DFT results

Compound; Symmetry; Theory; Remark; Result
C11H6F5NO2; P-1; r2SCAN+rVV10; -; "electrons per atom (filled shells, N 2p) 3.2; band centre from the valence band top (filled shells, N 2p) -5.97 eV; electrons per atom (filled shells, F 2p) 5.1; band centre from the valence band top (filled shells, F 2p) -6.60 eV"
Hg3AsSe4I; P63mc; r2SCAN+rVV10; -; "energy above hull 0.0 meV/atom; cohesive energy 2.20 eV/atom; density 7.16 g/cm³; formation energy with spin-orbit coupling -0.259 eV/atom"
Fr2AgInBr6; Fm-3m; r2SCAN+SOC; -; "valence spin splitting 0.00 meV; valence spin splitting coefficient α 0.00 eV Å; conduction spin splitting 0.00 meV; conduction spin splitting coefficient α 0.00 eV Å"
CuMg2WO6; P1; r2SCAN shifted to the HSE06 gap; -; "onset of direct absorption at 1 per μm 3.12 eV; computed onset above band gap 0.03 eV; onset of direct absorption at 10 per μm 3.58 eV; direct absorption at 589 nm 0.00 per μm; efficiency of an ideal solar cell 0.5 μm thick by direct absorption 3.2 %"
C14H24Br3CoN4; P-1; r2SCAN+rVV10 shifted to the HSE06 gap; -; "computed onset above band gap 0.11 eV; onset of direct absorption at 10 per μm 2.64 eV; direct absorption at 589 nm 0.00 per μm; efficiency of an ideal solar cell 0.5 μm thick by direct absorption 10.4 %"
ZnGa9Al2; P4/mmm; DFT (r2SCAN); -; volume 17.5 Å³ per atom
ScNiPdGa; F-43m; DFT (r2SCAN); metallic, and in good metals electrons carry most of the heat; "bulk over shear modulus 3.65; longitudinal sound speed 4.97 km/s; transverse sound speed 2.23 km/s; mean sound speed 2.51 km/s; Debye temperature 305 K; minimum lattice thermal conductivity 0.87 W/(m K)"
Yb5Pd2; C2/c; DFT (r2SCAN); -; bulk modulus 41 GPa